Relaxed structures from a DFT study of Sn at the coincidence interface of Mo(110) with Ta-terminated WC-type TaN(0001)

They can include metastable forms and reference structures, such as a clean host or a free molecule. Learned potentials proposed many of the starting structures, and made any amorphous part.

A periodic cell (Mo89N42SnTa56), relaxed in r2SCAN with the first 43 atoms held:
188
Lattice="0 7.7175 0 -13.6428 0 0 -0.8689 -1.413 24.5561" pbc="T T T"
Mo -1.758 2.197 0.004
N -2.921 0.584 20.647
N -0.978 2.755 20.648
N -3.889 3.339 20.65
N -1.952 5.534 20.647
N -7.773 -1.166 20.66
N -10.701 -0.664 20.681
N -13.643 -0.034 20.654
N -5.828 1.098 20.654
N -8.746 1.564 20.668
N -11.68 2.104 20.679
N -6.8 3.826 20.656
N -9.723 4.302 20.677
N -12.662 4.89 20.669
N -4.857 6.083 20.653
Ta -3.247 -0.994 22.13
Ta -6.16 -0.54 22.134
Ta -9.056 -0.163 22.14
Ta -11.999 0.39 22.127
Ta -1.297 1.133 22.113
Ta -4.219 1.757 22.135
Ta -7.124 2.152 22.134
Ta -10.029 2.562 22.143
Ta -12.984 3.204 22.12
Ta -2.275 3.939 22.121
Ta -5.192 4.478 22.135
Ta -8.088 4.849 22.136
Ta -11.01 5.319 22.138
Ta -13.963 6.031 22.116
Mo -5.319 0.777 24.472
Mo -13.533 0.854 24.507
Mo -8.064 0.914 24.455
Mo -10.793 0.975 24.521
Mo -3.522 3.332 24.538
Mo -14.448 3.413 24.513
Mo -6.231 3.389 24.458
Mo -11.696 3.512 24.545
Mo -8.98 3.528 24.464
Mo -4.416 5.9 24.501
Mo -12.614 6.034 24.532
Mo -7.147 6.01 24.453
Mo -1.721 5.962 24.546
Mo -9.89 6.125 24.488
Mo -8.098 1.013 2.14
Mo -5.384 0.985 2.135
Mo -6.289 3.567 2.129
Mo -7.195 6.152 2.135
Mo -13.558 0.987 2.211
Mo -10.832 1.018 2.182
Mo -2.655 0.968 2.178
Mo -3.571 3.544 2.162
Mo -0.825 3.548 2.201
Mo -11.746 3.586 2.195
Mo -9.006 3.59 2.158
Mo -12.655 6.145 2.216
Mo -4.477 6.122 2.151
Mo -1.74 6.114 2.185
Mo -9.917 6.165 2.167
Mo -12.646 2.286 4.409
Mo -9.91 2.297 4.391
Mo -7.199 2.291 4.38
Mo -4.478 2.274 4.379
Mo -1.753 2.277 4.395
Mo -2.657 4.845 4.396
Mo -13.563 4.857 4.405
Mo -10.819 4.862 4.403
Mo -8.099 4.865 4.382
Mo -5.387 4.853 4.377
Mo -11.731 7.433 4.405
Mo -9.008 7.439 4.396
Mo -6.293 7.431 4.377
Mo -3.571 7.417 4.383
Mo -0.837 7.429 4.405
Mo -13.561 1.005 6.614
Mo -10.817 1.013 6.627
Mo -8.098 1.003 6.637
Mo -5.385 0.992 6.626
Mo -2.65 0.994 6.626
Mo -11.729 3.577 6.626
Mo -6.288 3.565 6.63
Mo -3.572 3.568 6.614
Mo -0.826 3.57 6.617
Mo -7.194 6.142 6.634
Mo -4.478 6.139 6.617
Mo -1.749 6.148 6.614
Mo -12.642 6.151 6.614
Mo -9.905 6.152 6.631
Mo -9.018 3.583 6.654
Mo -3.563 -0.308 8.835
Mo -0.816 -0.294 8.837
Mo -11.701 -0.212 8.794
Mo -12.651 2.311 8.839
Mo -4.477 2.256 8.846
Mo -1.749 2.279 8.801
Mo -2.656 4.833 8.819
Mo -13.584 4.852 8.791
Mo -8.988 -0.261 8.877
Mo -6.286 -0.305 8.872
Mo -9.895 2.309 8.877
Mo -7.19 2.285 8.887
Mo -5.383 4.84 8.858
Mo -10.828 4.9 8.88
Mo -8.085 4.854 8.88
Mo -2.67 0.966 11.036
Mo -3.575 3.478 11.024
Mo -5.367 0.888 11.09
Mo -8.084 1.011 11.133
Mo -13.594 1.122 11.055
Mo -10.839 1.105 11.089
Mo -6.265 3.494 11.117
Mo -11.717 3.62 11.05
Mo -9.009 3.611 11.125
Mo -0.835 3.586 11.075
Mo -4.468 6.036 11.06
Mo -7.176 6.1 11.125
Mo -1.814 6.135 11.081
Sn -12.613 6.244 11.083
Mo -9.84 6.218 11.098
Ta -11.007 5.299 13.437
Ta -6.167 -0.5 13.459
Ta -9.059 -0.133 13.452
Ta -11.996 0.381 13.472
Ta -1.299 1.083 13.482
Ta -4.224 1.764 13.462
Ta -7.129 2.194 13.46
Ta -10.029 2.569 13.454
Ta -12.99 3.153 13.479
Ta -2.287 3.902 13.479
Ta -5.197 4.505 13.457
Ta -8.093 4.878 13.458
Ta -13.998 5.979 13.495
Ta -3.261 6.713 13.472
N -10.697 -0.665 14.912
N -13.646 -0.057 14.935
N -2.929 0.578 14.948
N -5.831 1.111 14.943
N -8.746 1.576 14.932
N -11.678 2.086 14.91
N -0.981 2.732 14.942
N -3.895 3.341 14.947
N -6.802 3.84 14.941
N -9.726 4.313 14.916
N -12.66 4.858 14.922
N -1.952 5.523 14.95
N -4.863 6.09 14.943
N -7.775 6.566 14.935
Ta -10.06 2.679 16.349
Ta -11.035 5.431 16.345
Ta -6.165 -0.568 16.355
Ta -9.085 -0.068 16.35
Ta -12.009 0.472 16.352
Ta -1.295 1.077 16.359
Ta -4.219 1.655 16.358
Ta -7.138 2.173 16.355
Ta -12.985 3.244 16.354
Ta -2.27 3.848 16.361
Ta -5.192 4.406 16.357
Ta -8.112 4.91 16.352
Ta -13.958 6.017 16.358
Ta -3.245 6.614 16.36
N -10.708 -0.626 17.795
N -13.633 -0.043 17.796
N -2.917 0.547 17.798
N -5.837 1.084 17.799
N -8.759 1.591 17.797
N -11.682 2.136 17.796
N -0.966 2.73 17.797
N -3.891 3.305 17.799
N -6.81 3.826 17.798
N -9.735 4.34 17.796
N -12.658 4.904 17.795
N -1.94 5.5 17.799
N -4.864 6.056 17.799
N -7.785 6.566 17.798
Ta -3.242 -1.101 19.239
Ta -6.163 -0.573 19.24
Ta -9.085 -0.071 19.243
Ta -12.008 0.481 19.242
Ta -1.292 1.084 19.236
Ta -4.216 1.654 19.24
Ta -7.136 2.166 19.241
Ta -10.06 2.677 19.245
Ta -12.983 3.253 19.24
Ta -2.268 3.853 19.237
Ta -5.19 4.403 19.24
Ta -8.111 4.905 19.242
Ta -11.034 5.433 19.244
Ta -13.959 6.028 19.239

A periodic cell (Mo89N42SnTa56), relaxed in r2SCAN with the first 43 atoms held:
188
Lattice="0 7.7175 0 -13.6428 0 0 -0.8689 -1.413 24.5561" pbc="T T T"
Mo -1.758 2.197 0.004
N -2.921 0.584 20.647
N -0.978 2.755 20.648
N -3.889 3.339 20.65
N -1.952 5.534 20.647
N -7.773 -1.166 20.66
N -10.701 -0.664 20.681
N -13.643 -0.034 20.654
N -5.828 1.098 20.654
N -8.746 1.564 20.668
N -11.68 2.104 20.679
N -6.8 3.826 20.656
N -9.723 4.302 20.677
N -12.662 4.89 20.669
N -4.857 6.083 20.653
Ta -3.247 -0.994 22.13
Ta -6.16 -0.54 22.134
Ta -9.056 -0.163 22.14
Ta -11.999 0.39 22.127
Ta -1.297 1.133 22.113
Ta -4.219 1.757 22.135
Ta -7.124 2.152 22.134
Ta -10.029 2.562 22.143
Ta -12.984 3.204 22.12
Ta -2.275 3.939 22.121
Ta -5.192 4.478 22.135
Ta -8.088 4.849 22.136
Ta -11.01 5.319 22.138
Ta -13.963 6.031 22.116
Mo -5.319 0.777 24.472
Mo -13.533 0.854 24.507
Mo -8.064 0.914 24.455
Mo -10.793 0.975 24.521
Mo -3.522 3.332 24.538
Mo -14.448 3.413 24.513
Mo -6.231 3.389 24.458
Mo -11.696 3.512 24.545
Mo -8.98 3.528 24.464
Mo -4.416 5.9 24.501
Mo -12.614 6.034 24.532
Mo -7.147 6.01 24.453
Mo -1.721 5.962 24.546
Mo -9.89 6.125 24.488
Mo -8.097 1.004 2.144
Mo -5.38 0.974 2.135
Mo -6.288 3.558 2.132
Mo -7.19 6.142 2.13
Mo -4.477 6.112 2.149
Mo -13.558 0.976 2.215
Mo -10.831 1.009 2.176
Mo -2.657 0.958 2.173
Mo -3.566 3.534 2.168
Mo -0.824 3.537 2.198
Mo -11.744 3.573 2.199
Mo -9.003 3.581 2.154
Mo -12.651 6.133 2.21
Mo -1.737 6.105 2.187
Mo -9.914 6.154 2.168
Mo -12.642 2.264 4.404
Mo -9.908 2.273 4.396
Mo -7.189 2.271 4.376
Mo -4.474 2.257 4.379
Mo -1.743 2.257 4.404
Mo -13.561 4.838 4.404
Mo -10.817 4.843 4.401
Mo -8.098 4.845 4.389
Mo -5.381 4.835 4.378
Mo -2.656 4.826 4.391
Mo -11.727 7.411 4.408
Mo -8.999 7.424 4.384
Mo -6.289 7.413 4.378
Mo -3.563 7.397 4.385
Mo -0.837 7.406 4.398
Mo -13.548 0.969 6.618
Mo -10.812 0.976 6.627
Mo -5.374 0.961 6.625
Mo -2.654 0.968 6.614
Mo -8.989 3.548 6.627
Mo -6.281 3.537 6.631
Mo -3.563 3.54 6.616
Mo -0.827 3.546 6.615
Mo -11.725 3.552 6.617
Mo -12.643 6.123 6.614
Mo -9.901 6.127 6.628
Mo -7.185 6.117 6.633
Mo -4.47 6.107 6.621
Mo -1.73 6.111 6.629
Mo -8.105 0.978 6.65
Mo -3.554 -0.353 8.842
Mo -11.728 -0.301 8.847
Mo -0.833 -0.327 8.801
Mo -12.663 2.241 8.797
Mo -4.466 2.227 8.849
Mo -1.736 2.229 8.811
Mo -13.542 4.818 8.848
Mo -2.641 4.801 8.829
Mo -10.782 4.894 8.794
Mo -8.976 -0.306 8.877
Mo -6.275 -0.331 8.877
Mo -7.169 2.238 8.873
Mo -9.908 2.283 8.885
Mo -8.072 4.838 8.878
Mo -5.371 4.8 8.861
Mo -2.66 0.883 11.023
Mo -3.558 3.435 11.037
Mo -12.666 6.227 11.048
Mo -5.347 0.86 11.1
Mo -13.55 0.978 11.062
Mo -10.791 1.001 11.062
Mo -8.084 0.962 11.126
Mo -6.254 3.456 11.116
Mo -0.891 3.519 11.095
Sn -11.684 3.626 11.08
Mo -8.914 3.574 11.107
Mo -4.456 5.986 11.066
Mo -7.161 6.081 11.129
Mo -1.744 6.088 11.061
Mo -9.922 6.184 11.103
Ta -10.045 2.578 13.437
Ta -6.17 -0.507 13.459
Ta -9.067 -0.145 13.454
Ta -12.016 0.397 13.473
Ta -1.319 1.124 13.478
Ta -4.232 1.775 13.457
Ta -7.135 2.178 13.457
Ta -13.026 3.212 13.495
Ta -2.293 3.944 13.48
Ta -5.203 4.506 13.457
Ta -8.099 4.878 13.453
Ta -11.029 5.361 13.476
Ta -13.975 6.023 13.488
Ta -3.26 6.728 13.467
N -10.709 -0.655 14.914
N -13.651 -0.033 14.938
N -2.931 0.594 14.946
N -5.836 1.114 14.94
N -8.761 1.585 14.918
N -11.691 2.107 14.919
N -0.983 2.761 14.948
N -3.899 3.35 14.945
N -6.809 3.841 14.936
N -9.729 4.319 14.917
N -12.676 4.899 14.935
N -4.867 6.097 14.943
N -7.78 6.568 14.934
N -1.962 5.54 14.951
Ta -9.091 -0.059 16.35
Ta -10.066 2.688 16.346
Ta -6.17 -0.562 16.355
Ta -12.016 0.49 16.354
Ta -1.3 1.092 16.36
Ta -4.223 1.664 16.356
Ta -7.144 2.177 16.351
Ta -12.988 3.259 16.36
Ta -2.275 3.861 16.361
Ta -5.197 4.412 16.355
Ta -8.116 4.915 16.351
Ta -11.04 5.441 16.354
Ta -13.967 6.036 16.361
Ta -3.25 6.625 16.358
N -10.711 -0.617 17.798
N -13.638 -0.032 17.798
N -2.921 0.555 17.798
N -5.841 1.089 17.797
N -8.763 1.598 17.796
N -11.686 2.146 17.798
N -0.969 2.74 17.8
N -3.895 3.311 17.798
N -6.814 3.829 17.796
N -9.737 4.344 17.797
N -12.662 4.913 17.8
N -1.946 5.509 17.799
N -4.868 6.061 17.797
N -7.788 6.571 17.796
Ta -3.245 -1.097 19.238
Ta -6.165 -0.57 19.24
Ta -9.087 -0.068 19.243
Ta -12.01 0.486 19.243
Ta -1.295 1.089 19.237
Ta -4.219 1.657 19.239
Ta -7.138 2.169 19.24
Ta -10.061 2.68 19.245
Ta -12.985 3.258 19.242
Ta -2.27 3.858 19.238
Ta -5.192 4.405 19.24
Ta -8.112 4.907 19.241
Ta -11.036 5.437 19.246
Ta -13.961 6.033 19.24

A periodic cell (Mo89N42SnTa56), relaxed in r2SCAN with the first 43 atoms held:
188
Lattice="0 7.7175 0 -13.6428 0 0 -0.8689 -1.413 24.5561" pbc="T T T"
Mo -1.758 2.197 0.004
N -2.921 0.584 20.647
N -0.978 2.755 20.648
N -3.889 3.339 20.65
N -1.952 5.534 20.647
N -7.773 -1.166 20.66
N -10.701 -0.664 20.681
N -13.643 -0.034 20.654
N -5.828 1.098 20.654
N -8.746 1.564 20.668
N -11.68 2.104 20.679
N -6.8 3.826 20.656
N -9.723 4.302 20.677
N -12.662 4.89 20.669
N -4.857 6.083 20.653
Ta -3.247 -0.994 22.13
Ta -6.16 -0.54 22.134
Ta -9.056 -0.163 22.14
Ta -11.999 0.39 22.127
Ta -1.297 1.133 22.113
Ta -4.219 1.757 22.135
Ta -7.124 2.152 22.134
Ta -10.029 2.562 22.143
Ta -12.984 3.204 22.12
Ta -2.275 3.939 22.121
Ta -5.192 4.478 22.135
Ta -8.088 4.849 22.136
Ta -11.01 5.319 22.138
Ta -13.963 6.031 22.116
Mo -5.319 0.777 24.472
Mo -13.533 0.854 24.507
Mo -8.064 0.914 24.455
Mo -10.793 0.975 24.521
Mo -3.522 3.332 24.538
Mo -14.448 3.413 24.513
Mo -6.231 3.389 24.458
Mo -11.696 3.512 24.545
Mo -8.98 3.528 24.464
Mo -4.416 5.9 24.501
Mo -12.614 6.034 24.532
Mo -7.147 6.01 24.453
Mo -1.721 5.962 24.546
Mo -9.89 6.125 24.488
Mo -8.103 1.021 2.146
Mo -5.385 0.992 2.137
Mo -6.292 3.576 2.129
Mo -4.482 6.13 2.147
Mo -7.197 6.158 2.133
Mo -13.561 0.996 2.216
Mo -10.835 1.026 2.181
Mo -2.659 0.975 2.175
Mo -11.747 3.592 2.2
Mo -9.007 3.596 2.154
Mo -3.571 3.551 2.166
Mo -0.825 3.556 2.198
Mo -1.741 6.122 2.187
Mo -12.657 6.155 2.211
Mo -9.92 6.172 2.17
Mo -12.65 2.302 4.406
Mo -9.919 2.308 4.403
Mo -7.204 2.303 4.38
Mo -4.486 2.29 4.377
Mo -1.754 2.296 4.401
Mo -13.567 4.874 4.409
Mo -10.821 4.881 4.398
Mo -8.109 4.881 4.385
Mo -5.391 4.866 4.377
Mo -2.667 4.861 4.388
Mo -11.733 7.447 4.407
Mo -6.299 7.444 4.377
Mo -3.572 7.431 4.387
Mo -0.84 7.444 4.405
Mo -9.01 7.454 4.39
Mo -13.56 1.028 6.61
Mo -10.823 1.031 6.633
Mo -8.107 1.024 6.638
Mo -5.393 1.016 6.622
Mo -2.669 1.027 6.611
Mo -11.734 3.609 6.624
Mo -9.013 3.601 6.643
Mo -6.299 3.59 6.631
Mo -3.569 3.589 6.623
Mo -0.838 3.6 6.614
Mo -12.645 6.17 6.623
Mo -7.203 6.163 6.634
Mo -4.488 6.163 6.616
Mo -1.749 6.166 6.614
Mo -9.932 6.181 6.655
Mo -3.578 -0.285 8.828
Mo -0.86 -0.265 8.783
Mo -4.486 2.298 8.838
Mo -1.735 2.304 8.829
Mo -12.623 2.389 8.793
Mo -13.573 4.913 8.826
Mo -2.667 4.879 8.808
Mo -9.002 -0.254 8.882
Mo -6.3 -0.269 8.87
Mo -11.749 -0.21 8.872
Mo -9.904 2.35 8.872
Mo -7.201 2.303 8.884
Mo -10.816 4.916 8.873
Mo -8.105 4.896 8.894
Mo -5.397 4.862 8.852
Mo -2.739 1.015 11.049
Mo -3.59 3.554 11.025
Mo -4.487 6.075 11.041
Mo -12.641 6.217 11.039
Mo -5.379 0.927 11.086
Mo -8.1 1.026 11.13
Sn -13.547 1.129 11.087
Mo -10.766 1.131 11.083
Mo -6.282 3.514 11.109
Mo -11.753 3.726 11.071
Mo -9.009 3.654 11.134
Mo -0.882 3.73 11.067
Mo -7.185 6.13 11.127
Mo -1.756 6.194 11.078
Mo -9.934 6.254 11.12
Ta -11.968 0.314 13.443
Ta -6.161 -0.5 13.46
Ta -9.05 -0.138 13.459
Ta -1.326 1.036 13.493
Ta -4.225 1.752 13.466
Ta -7.127 2.201 13.461
Ta -10.02 2.576 13.451
Ta -12.964 3.13 13.471
Ta -2.264 3.862 13.48
Ta -5.187 4.5 13.46
Ta -8.086 4.891 13.461
Ta -10.992 5.291 13.455
Ta -13.958 5.921 13.485
Ta -3.252 6.672 13.474
N -10.69 -0.674 14.915
N -13.631 -0.101 14.927
N -2.92 0.561 14.949
N -5.827 1.104 14.942
N -8.74 1.571 14.934
N -11.665 2.074 14.909
N -0.973 2.708 14.936
N -3.894 3.326 14.947
N -6.795 3.837 14.943
N -9.711 4.302 14.929
N -12.647 4.834 14.909
N -1.951 5.494 14.946
N -4.858 6.08 14.947
N -7.767 6.563 14.942
Ta -12.004 0.461 16.345
Ta -11.028 5.42 16.349
Ta -6.159 -0.574 16.358
Ta -9.08 -0.074 16.354
Ta -1.285 1.058 16.356
Ta -4.213 1.644 16.359
Ta -7.132 2.166 16.356
Ta -10.053 2.669 16.35
Ta -12.978 3.225 16.351
Ta -2.264 3.832 16.359
Ta -5.187 4.397 16.358
Ta -8.105 4.905 16.356
Ta -13.955 6.001 16.355
Ta -3.239 6.601 16.36
N -10.705 -0.632 17.795
N -13.629 -0.053 17.793
N -2.911 0.538 17.798
N -5.833 1.079 17.8
N -8.755 1.586 17.8
N -11.679 2.126 17.793
N -0.961 2.718 17.795
N -3.887 3.297 17.798
N -6.806 3.821 17.8
N -9.73 4.332 17.798
N -12.653 4.892 17.794
N -1.937 5.489 17.797
N -4.86 6.05 17.8
N -7.78 6.562 17.8
Ta -3.24 -1.106 19.239
Ta -6.161 -0.575 19.241
Ta -9.083 -0.074 19.244
Ta -12.006 0.477 19.24
Ta -1.29 1.079 19.235
Ta -4.214 1.65 19.24
Ta -7.134 2.163 19.242
Ta -10.058 2.673 19.245
Ta -12.981 3.248 19.239
Ta -2.265 3.848 19.237
Ta -5.188 4.399 19.241
Ta -8.109 4.902 19.243
Ta -11.033 5.429 19.244
Ta -13.957 6.022 19.237

A periodic cell (Mo89N42SnTa56), relaxed in r2SCAN with the first 43 atoms held:
188
Lattice="0 7.7175 0 -13.6428 0 0 -0.8689 -1.413 24.5561" pbc="T T T"
Mo -1.758 2.197 0.004
N -2.921 0.584 20.647
N -0.978 2.755 20.648
N -3.889 3.339 20.65
N -1.952 5.534 20.647
N -7.773 -1.166 20.66
N -10.701 -0.664 20.681
N -13.643 -0.034 20.654
N -5.828 1.098 20.654
N -8.746 1.564 20.668
N -11.68 2.104 20.679
N -6.8 3.826 20.656
N -9.723 4.302 20.677
N -12.662 4.89 20.669
N -4.857 6.083 20.653
Ta -3.247 -0.994 22.13
Ta -6.16 -0.54 22.134
Ta -9.056 -0.163 22.14
Ta -11.999 0.39 22.127
Ta -1.297 1.133 22.113
Ta -4.219 1.757 22.135
Ta -7.124 2.152 22.134
Ta -10.029 2.562 22.143
Ta -12.984 3.204 22.12
Ta -2.275 3.939 22.121
Ta -5.192 4.478 22.135
Ta -8.088 4.849 22.136
Ta -11.01 5.319 22.138
Ta -13.963 6.031 22.116
Mo -5.319 0.777 24.472
Mo -13.533 0.854 24.507
Mo -8.064 0.914 24.455
Mo -10.793 0.975 24.521
Mo -3.522 3.332 24.538
Mo -14.448 3.413 24.513
Mo -6.231 3.389 24.458
Mo -11.696 3.512 24.545
Mo -8.98 3.528 24.464
Mo -4.416 5.9 24.501
Mo -12.614 6.034 24.532
Mo -7.147 6.01 24.453
Mo -1.721 5.962 24.546
Mo -9.89 6.125 24.488
Mo -8.104 1.024 2.143
Mo -5.389 0.997 2.133
Mo -6.293 3.579 2.131
Mo -4.482 6.133 2.15
Mo -7.199 6.163 2.132
Mo -13.564 1.001 2.212
Mo -10.837 1.03 2.182
Mo -2.66 0.979 2.176
Mo -11.749 3.595 2.198
Mo -9.011 3.601 2.158
Mo -3.574 3.554 2.163
Mo -0.828 3.56 2.201
Mo -1.741 6.125 2.183
Mo -12.658 6.158 2.215
Mo -9.921 6.174 2.165
Mo -12.651 2.308 4.406
Mo -9.92 2.315 4.398
Mo -7.208 2.31 4.378
Mo -4.487 2.296 4.379
Mo -1.756 2.302 4.401
Mo -13.57 4.881 4.406
Mo -10.829 4.884 4.406
Mo -8.113 4.886 4.384
Mo -5.398 4.875 4.374
Mo -2.668 4.871 4.393
Mo -3.58 7.439 4.379
Mo -11.734 7.456 4.401
Mo -9.017 7.462 4.391
Mo -6.303 7.45 4.377
Mo -0.843 7.452 4.408
Mo -13.562 1.032 6.617
Mo -10.843 1.048 6.649
Mo -8.115 1.032 6.637
Mo -5.401 1.027 6.622
Mo -2.672 1.032 6.609
Mo -11.739 3.612 6.63
Mo -9.019 3.61 6.64
Mo -6.305 3.601 6.627
Mo -3.586 3.61 6.608
Mo -0.838 3.608 6.605
Mo -12.65 6.187 6.616
Mo -9.926 6.185 6.644
Mo -7.211 6.178 6.635
Mo -4.484 6.171 6.623
Mo -1.758 6.182 6.613
Mo -3.581 -0.256 8.823
Mo -0.846 -0.23 8.805
Mo -4.501 2.3 8.834
Mo -1.776 2.309 8.776
Mo -5.407 4.891 8.842
Mo -2.653 4.883 8.826
Mo -13.548 4.96 8.791
Mo -6.309 -0.263 8.866
Mo -11.736 -0.219 8.862
Mo -9.017 -0.225 8.894
Mo -9.916 2.337 8.875
Mo -7.213 2.325 8.883
Mo -12.668 2.373 8.856
Mo -10.818 4.94 8.861
Mo -8.114 4.898 8.892
Mo -13.558 1.023 11.037
Mo -3.658 3.578 11.013
Mo -4.496 6.118 11.041
Mo -12.658 6.291 11.049
Mo -5.391 0.944 11.073
Mo -8.103 1.043 11.132
Mo -2.675 1.048 11.059
Mo -10.849 1.152 11.101
Mo -6.289 3.535 11.111
Mo -11.687 3.721 11.054
Mo -9.022 3.661 11.13
Sn -0.838 3.673 11.095
Mo -7.197 6.139 11.122
Mo -9.929 6.281 11.127
Mo -1.807 6.301 11.074
Ta -10.989 5.304 13.449
Ta -6.155 -0.495 13.46
Ta -9.049 -0.124 13.46
Ta -11.968 0.336 13.459
Ta -1.284 1.018 13.49
Ta -4.218 1.729 13.465
Ta -7.125 2.205 13.462
Ta -10.013 2.574 13.457
Ta -12.943 3.102 13.465
Ta -2.3 3.844 13.488
Ta -5.192 4.5 13.462
Ta -8.09 4.9 13.461
Ta -13.94 5.926 13.475
Ta -3.236 6.663 13.479
N -10.684 -0.675 14.92
N -13.626 -0.103 14.915
N -5.825 1.104 14.945
N -8.736 1.575 14.94
N -11.661 2.076 14.914
N -0.968 2.686 14.941
N -3.89 3.323 14.947
N -6.795 3.837 14.941
N -9.711 4.304 14.928
N -12.64 4.84 14.913
N -1.947 5.491 14.939
N -4.859 6.077 14.945
N -7.765 6.566 14.941
N -2.922 0.55 14.95
Ta -12 0.459 16.349
Ta -12.977 3.226 16.349
Ta -11.025 5.419 16.349
Ta -6.157 -0.575 16.358
Ta -9.077 -0.073 16.356
Ta -1.285 1.055 16.356
Ta -4.211 1.641 16.359
Ta -7.129 2.167 16.358
Ta -10.051 2.671 16.353
Ta -2.258 3.827 16.357
Ta -5.185 4.396 16.359
Ta -8.103 4.905 16.356
Ta -13.951 5.995 16.352
Ta -3.237 6.596 16.36
N -10.703 -0.633 17.797
N -13.627 -0.057 17.792
N -2.91 0.535 17.797
N -5.831 1.078 17.8
N -8.753 1.586 17.801
N -11.678 2.127 17.795
N -0.959 2.717 17.794
N -3.884 3.296 17.798
N -6.805 3.821 17.8
N -9.728 4.333 17.799
N -12.652 4.891 17.793
N -1.935 5.486 17.795
N -4.858 6.048 17.799
N -7.779 6.562 17.801
Ta -3.239 -1.107 19.239
Ta -6.16 -0.576 19.241
Ta -9.082 -0.074 19.245
Ta -12.006 0.476 19.241
Ta -1.289 1.078 19.235
Ta -4.213 1.65 19.24
Ta -7.133 2.163 19.242
Ta -10.057 2.674 19.246
Ta -12.98 3.247 19.239
Ta -2.265 3.847 19.236
Ta -5.186 4.399 19.241
Ta -8.108 4.902 19.243
Ta -11.032 5.429 19.244
Ta -13.956 6.022 19.236
